Calculated properties

We ran a fit to the RPA's screening (on r2SCAN's bands) on trigonal Bi₂Ca₄O₉ [P-3c1] and found that its inverse range of the screening is 1.36 Å⁻¹.